DFT results

MoNiMn2O6 (#146), under 6 GPa pressure
functional: DFT-r2SCAN
remark: doubtful
volume strain ε_V: -2.939 %

C22H18O2 (#2), under 3 GPa pressure
functional: rVV10
volume strain ε_V: -12.79 %

VTi2Si3C6 (P3m1), at 2 GPa
functional: DFT-r2SCAN
volume strain ε_V: -0.982 %

ordered Sn0.5Ge0.5Pb2 (#164), under 3 GPa pressure
functional: DFT-r2SCAN
volume strain ε_V: -7.007 %

YCaB2S6 (#148), under 0.5 GPa pressure
functional: DFT-r2SCAN
volume strain ε_V: -1.024 %

TaMoSi2C4 (P3m1), at 2 GPa
functional: DFT-r2SCAN
volume strain ε_V: -0.892 %

Fe2SrBa3Se9 (#156), under 3 GPa pressure
functional: DFT-r2SCAN
remark: not the ground state
volume strain ε_V: -6.723 %

Pd3Te8 (#148), under 8 GPa pressure
functional: DFT-r2SCAN
volume strain ε_V: -8.979 %

ZnBe2BaB2O6F2 (#147), under 2 GPa pressure
functional: DFT-HSE06
volume strain ε_V: -2.261 %

Hf2VS6 (R-3), at 1 GPa
functional: r2SCAN+D3(BJ)
volume strain ε_V: -2.620 %

CdGeO3 (#167), under 10 GPa pressure
functional: DFT-PBEsol
volume strain ε_V: -4.438 %

mu-Co7Nb6 (#166), under 10 GPa pressure
functional: DFT-r2SCAN
volume strain ε_V: -6.426 %